Computed values

[B2GP-PLYP-D3(BJ)//ωB97X-D3(BJ)] gas-phase dissociative ionization e⁻ + GaH2(NMe3) → GaH(NMe3)⁺ + H + 2 e⁻ (remark: not checked against measurements): 0 K thermochemical threshold energy = 8.53 eV
[PBEsol ΔSCF on r²SCAN+rVV10 geometries] AlN(10-10), with one NH2 on each top Al and one H on each top N, Al atom (in C2H6Al; bonded to 2 C, and to 2 N of the surface) of the adsorbed product of the step N-H* + AlMe3 → N-AlMe2* + CH4, coverage 1.08 per nm² (remark: its lab check passed, but had no case like this; the product may have lower forms): Al 2p3/2 binding energy shift relative to the substrate peak = -0.18 eV